Compound  Space group  Method  Remark  Result  experimental value
film of Fm-3m SrCl<sub>2</sub>(111) on P6<sub>3</sub>mc CdSe(0001)A, fit 2  -  r2SCAN+rVV10  -  work of separation 0.290 J m-2; minimum distance across the interface d<sub>min</sub> 2.83 Å; interface dipole potential -0.188 eV  -
Pna2<sub>1</sub> BeSiN<sub>2</sub>(010)/P2<sub>1</sub>/c HfO<sub>2</sub>(10-1) heterojunction  -  r2SCAN+rVV10 with HSE06 band edges  -  valence-band offset (BeSiN<sub>2</sub> minus HfO<sub>2</sub>) 1.18 eV; conduction-band offset (BeSiN<sub>2</sub> minus HfO<sub>2</sub>) 2.01 eV  -
film of P2<sub>1</sub>3 FeSi(110) on F-43m GaSb(110)  -  r2SCAN+rVV10  -  work of separation 2.11 J m-2; minimum distance across the interface d<sub>min</sub> 2.42 Å; interface dipole potential 1.04 eV  -
WC  R3m  DFT-r2SCAN  -  formation energy from the elements -0.05 eV per atom  WC (simple hexagonal metal sublattice, P-6m2): formation enthalpy -41 kJ/mol (298 K)
film of P4<sub>2</sub>/nmc ZrO<sub>2</sub>(001) on Pca2<sub>1</sub> HfO<sub>2</sub>(100)  -  r2SCAN+rVV10  -  work of separation 3.49 J m-2; minimum distance across the interface d<sub>min</sub> 2.13 Å; interface dipole potential -0.103 eV  -
Fm-3m PrH2(111) on Fd-3m Ge(111), fit 3  -  r2SCAN+rVV10  -  minimum distance across the interface d<sub>min</sub> 2.92 Å; interface dipole potential -2.28 eV  -
InAlAs (75% In)/In<sub>0.1875</sub>Al<sub>0.8125</sub>As<sub>0.5</sub>Sb<sub>0.5</sub> heterojunction, strained to In<sub>0.625</sub>Al<sub>0.375</sub>As (001)  -  HSE06+SOC  -  conduction-band offset (In<sub>0.1875</sub>Al<sub>0.8125</sub>As<sub>0.5</sub>Sb<sub>0.5</sub> minus In<sub>0.75</sub>Al<sub>0.25</sub>As) 0.859 eV; valence-band offset (In<sub>0.75</sub>Al<sub>0.25</sub>As minus In<sub>0.1875</sub>Al<sub>0.8125</sub>As<sub>0.5</sub>Sb<sub>0.5</sub>) -0.166 eV; calculated band gap E<sub>g</sub> of In<sub>0.75</sub>Al<sub>0.25</sub>As 0.866 eV; calculated band gap E<sub>g</sub> of In<sub>0.1875</sub>Al<sub>0.8125</sub>As<sub>0.5</sub>Sb<sub>0.5</sub> 1.56 eV  -
Pd7In3  C2/m  DFT-r2SCAN  -  incompressibility 153 GPa  -
film of R-3m HgIn(01-12) on F-43m AlSb(110)  -  r2SCAN+rVV10  -  minimum distance across the interface d<sub>min</sub> 2.75 Å; interface dipole potential -0.529 eV  -
InGaSb (25% In)/Al<sub>0.75</sub>Ga<sub>0.25</sub>As<sub>0.0625</sub>Sb<sub>0.9375</sub> heterojunction, strained to GaSb (001)  -  HSE06+SOC  -  conduction-band offset (Al<sub>0.75</sub>Ga<sub>0.25</sub>As<sub>0.0625</sub>Sb<sub>0.9375</sub> minus In<sub>0.25</sub>Ga<sub>0.75</sub>Sb) 0.568 eV; valence-band offset (In<sub>0.25</sub>Ga<sub>0.75</sub>Sb minus Al<sub>0.75</sub>Ga<sub>0.25</sub>As<sub>0.0625</sub>Sb<sub>0.9375</sub>) 0.444 eV; calculated band gap E<sub>g</sub> of In<sub>0.25</sub>Ga<sub>0.75</sub>Sb 0.400 eV; calculated band gap E<sub>g</sub> of Al<sub>0.75</sub>Ga<sub>0.25</sub>As<sub>0.0625</sub>Sb<sub>0.9375</sub> 1.41 eV  -
film of P4<sub>2</sub>/mnm ZnF<sub>2</sub>(110) on Pa-3 MgSe<sub>2</sub>(110), fit 4  -  r2SCAN+rVV10  -  work of separation 1.29 J m-2; minimum distance across the interface d<sub>min</sub> 1.91 Å; interface dipole potential 1.10 eV  -
(110) ZnGa<sub>2</sub>GeP<sub>4</sub> surface  I-4  DFT-r2SCAN  -  surface energy 1.07 J m-2  -
film of Pm-3m BaNbO<sub>3</sub>(111) on R-3 CaSnF<sub>6</sub>(01-12)  -  r2SCAN+rVV10  -  minimum distance across the interface d<sub>min</sub> 2.07 Å; interface dipole potential -0.151 eV  -
film of Fm-3m Al(100) on P6<sub>3</sub>mc ZnO(10-10)  -  r2SCAN+rVV10  this method failed a lab check: work of separation  work of separation 1.88 J m-2  -
ZnBe<sub>3</sub>O<sub>4</sub>  I-42m  DFT-r2SCAN  -  mean atomic volume 7.9 Å^3/atom  -
R-3m Y<sub>2</sub>C(10-14)/Fm-3m CaS(100) interface  -  r2SCAN+rVV10 with HSE06 band edges  this method failed a lab check: a barrier's change between two metals on one substrate  n-type Schottky barrier 0.182 eV; p-type Schottky barrier 3.21 eV  -
film of R-3m NaYS<sub>2</sub>(10-14) on R-3m NaHoS<sub>2</sub>(10-14)  -  r2SCAN+rVV10  -  work of separation 1.27 J m-2; minimum distance across the interface d<sub>min</sub> 2.73 Å; interface dipole potential -0.111 eV  -
P-3m1 MgBr<sub>2</sub>(0001)/P-3m1 ZrS<sub>2</sub>(0001) heterojunction  -  r2SCAN+rVV10 with HSE06 band edges  -  valence-band offset (MgBr<sub>2</sub> minus ZrS<sub>2</sub>) -0.965 eV; conduction-band offset (MgBr<sub>2</sub> minus ZrS<sub>2</sub>) 2.82 eV  -
film of Pbam Y<sub>4</sub>C<sub>5</sub>(100) on Fm-3m KH(110)  -  r2SCAN+rVV10  this method failed a lab check: work of separation  work of separation 1.03 J m-2  -
Pt(111) coating on La<sub>2</sub>SiO<sub>5</sub>(100)  -  r2SCAN+rVV10 with HSE06 band edges  -  n-type Schottky barrier 3.55 eV  -
Pmc2<sub>1</sub> InGaN<sub>2</sub>(100) [wurtzite (11-20)]/P6<sub>3</sub>/mmc YCuO<sub>2</sub>(11-20) heterojunction, fit 2  -  r2SCAN+rVV10 with HSE06 band edges  -  valence-band offset (InGaN<sub>2</sub> minus YCuO<sub>2</sub>) 0.474 eV; conduction-band offset (InGaN<sub>2</sub> minus YCuO<sub>2</sub>) -1.86 eV  -
film of I4/mmm WSi<sub>2</sub>(001) on P6<sub>3</sub>mc AlN(10-10)  -  r2SCAN+rVV10  this method failed a lab check: work of separation  work of separation 2.73 J m-2  -
film of Fm-3m NaF(100) on I-42d AgGaSe<sub>2</sub>(110)  -  r2SCAN+rVV10  -  work of separation 0.240 J m-2; minimum distance across the interface d<sub>min</sub> 1.90 Å; interface dipole potential -1.47 eV  -
film of rock-salt LiF(100) on rhombohedral LiCoO2(10-14)  -  r2SCAN+rVV10 with HSE06 band edges  -  valence-band offset (LiF minus LiCoO<sub>2</sub>) -3.79 eV; conduction-band offset (LiF minus LiCoO<sub>2</sub>) 3.81 eV  the interface of LiF with LiCoO2: valence band offset 4.5 eV (in size, film, LiF thermally evaporated on LiCoO2, XPS core levels)